Computed values

- Re_3 cluster on the clean GaN(10-10) surface, minimum-energy configuration found, non-reacted with the surface: PBEsol (remark: the same calculation in r2SCAN+rVV10 missed its lab check) energy per atom above the bulk-metal reference 3.37 eV, average binding energy per atom of the supported cluster, free-atom reference (positive = bound) 5.41 eV
- acetic acid adsorbed on amorphous Ta2O5 with 4.7 OH per nm², intact molecule, surface coverage 0.79 nm^-2: r2SCAN+rVV10 (remark: one small patch, and a learned potential made the glass; the surface is metastable, as it has a lower form; at best metastable, as a reacted form is lower in r2SCAN+rVV10) E_def,surf 0.36 eV, adsorbate strain energy (distortion/interaction analysis) 0.12 eV, interaction energy between the distorted adsorbate and distorted surface -1.78 eV, dispersion component of the adsorption energy from the nonlocal correlation functional -0.34 eV
- clean (110) surface of tungsten, band of the symmetric W-C stretch of C bonded to O and three W (one mode per cell) at the reacting site after the step Mo(CO)6 → Mo(CO)5* + CO*, cell covering 1.1 square nanometres: rev-vdW-DF2 (remark: not checked against measurements; the product may have lower forms) infrared intensity per cell for polarization perpendicular to the surface 0.1 km/mol
- supported Bi_6 cluster on bare β-phase Mo2N(001), minimum-energy piled-up or vertical arrangement: PBEsol r_min(Bi-Bi) within the cluster 2.88 angstrom, nearest-neighbor distance to a surface Mo atom 2.93 angstrom, qB(cluster) -0.73 e, sum of the Hirshfeld spin moments of the cluster atoms 0.0 μ_B, E_adh, frozen free-cluster reference (positive = bound) 13.11 eV